DFT results

Task: estimate the vdW-DF-cx result for a MoYN3(110) slab (P21/m, No. 11) (film thickness 11.9 Å).
Answer: electron affinity 4.1 eV

Q: What does hybrid DFT (HSE06) give for a film, in (11-20) orientation, of ScKSe2 (thickness ≈ 14 Å, indices referred to the ordered cell, Ag substituted for the outermost K)?
A: The electron affinity is 3.7 eV.

Q: What does DFT (r2SCAN) give for an ordered Mg0.5Cd0.5S(010) slab (Pmmn, No. 59) (film thickness 10.6 Å)?
A: The electron affinity is 3.6 eV.

Task: estimate the hybrid DFT (HSE06) result for the (010) surface of CdHg2Zn2Te5 (R3m) (8.9 Å film).
Answer: electron affinity 3.7 eV

Q: What does DFT (r2SCAN) give for an ordered Sn0.5Ge0.5O2(100) slab (I41md, No. 109) (film thickness 9.8 Å) (remark: doubtful: the cell isn't fully relaxed)?
A: The electron affinity is 6.1 eV.

Q: What does DFT (PBEsol) give for a (010) film of Tl2Se5 (about 12 Å thick, with S for the outermost Se)?
A: The electron affinity is 4.7 eV.

Q: What does LDA+SOC give for a free-standing 2D crystal of As (P-3m1, No. 164) (1 layer thick)?
A: The electron affinity is 4.1 eV.

Task: estimate the mTASK result for a sheet of AsS2 (C2) (3 layers).
Answer: electron affinity 2.8 eV

Q: What does sX-LDA give for a free-standing 2D crystal of ordered PtS1.5Se0.5 (P21/m, No. 11) (1 layer thick) (remark: doubtful: this k-mesh is coarse for a metal)?
A: The electron affinity is 4.8 eV.

Task: estimate the DFT-LDA result for a Hg2MgS3(010) slab (Imm2, No. 44) (film thickness 6.1 Å).
Answer: electron affinity 4.5 eV

Q: What does mBEEF give for substitutional S on the Se site (site 1 of 3) in a sheet of ordered WSe1.5Te0.5 (16.7% S substitution) (remark: doubtful)?
A: The electron affinity is 5.4 eV.

Q: What does DFT (PBEsol) give for a ZnHg2S3(100) slab (Cmc21, No. 36) (film thickness 18.1 Å)?
A: The electron affinity is 4.9 eV.

Q: What does HISS+SOC give for an ordered Ga0.5Al0.5Sb(110) slab (I-42d, No. 122) (film thickness 8.7 Å)?
A: The electron affinity is 3.9 eV.

Task: estimate the DFT-LDA result for a FeSeS(001) slab (P213, No. 198) (film thickness 8.3 Å).
Answer: electron affinity 4.8 eV

Q: What does HISS give for a Rb4FrH5(100) slab (Immm, No. 71) (film thickness 8.5 Å)?
A: The electron affinity is 0.7 eV.

Task: estimate the r2SCAN+rVV10 result for the (11-20) surface of ZnHfN2 (P3m1) (8.1 Å film).
Answer: electron affinity 2.2 eV

Q: What does r2SCAN+D3(BJ)-ATM give for a free-standing 2D crystal of PtZrSSe3 (Pm, No. 6) (number of layers: 3) (remark: doubtful)?
A: The electron affinity is 4.8 eV.

Q: What does r2SCAN+rVV10 give for a free-standing 2D crystal of ordered Sn0.5Ge0.5Se2 (P2/m, No. 10) (number of layers: 2)?
A: The electron affinity is 5.7 eV.

Q: What does BEEF-vdW give for a Mg3N2(11-20) slab (R-3c, No. 167) (film thickness 5.4 Å)?
A: The electron affinity is 2.9 eV.

Task: estimate the r2SCAN+rVV10 result for the (11-20) surface of NaMgCuF6 (P312) (5.1 Å film) (remark: doubtful: the run may have ended in a false, metastable or unconverged electronic or spin state).
Answer: electron affinity 7.7 eV

Task: estimate the MS-PBEl result for a Ga2SrSi2(11-20) slab (P-3m1, No. 164) (film thickness 4.2 Å).
Answer: electron affinity 3.2 eV

Task: estimate the HSE06+D3(BJ) result for a sheet of GeBiTe3 (P-31m) (1 layer).
Answer: electron affinity 4.0 eV

Q: What does r2SCAN+D3(BJ)-ATM give for a ZnCa2O3(010) slab (Immm, No. 71) (film thickness 14.0 Å)?
A: The electron affinity is 1.3 eV.

Q: What does DFT (r2SCAN) give for a Zn2CdMgO4(100) slab (I-4m2, No. 119) (film thickness 6.6 Å)?
A: The electron affinity is 3.5 eV.

Task: estimate the HISS+SOC result for the (010) surface of wolframite-type GaTaO4 (P2/c) (16.7 Å film).
Answer: electron affinity 3.6 eV

Task: estimate the SG4 result for a film, in (110) orientation, of CdSiSb2 (thickness ≈ 9 Å, indices referred to the ordered cell, P substituted for the outermost Sb).
Answer: electron affinity 4.4 eV

Q: What does DFT (r2SCAN) give for the (010) surface of Cd2HgTe3 (Imm2) (13.8 Å film)?
A: The electron affinity is 4.1 eV.

Task: estimate the SG4 result for the (001) surface of CdSnGe2O6 (C2/c) (10.5 Å film).
Answer: electron affinity 3.8 eV

Task: estimate the DFT (PBEsol) result for an AlGaSrSe4(100) slab (P4/nbm, No. 125) (film thickness 11.5 Å).
Answer: electron affinity 4.0 eV

Task: estimate the DFT (r2SCAN) result for a Ga2In2AsSb3(11-20) slab (P3m1, No. 156) (film thickness 6.6 Å).
Answer: electron affinity 4.4 eV

Task: estimate the hybrid DFT (HSE06) result for a NbGaO4(010) slab (P2/c, No. 13) (film thickness 16.7 Å).
Answer: electron affinity 3.9 eV

Task: estimate the DFT (PBEsol) result for a WMnBaO6(11-20) slab (P312, No. 149) (film thickness 10.2 Å).
Answer: electron affinity 4.7 eV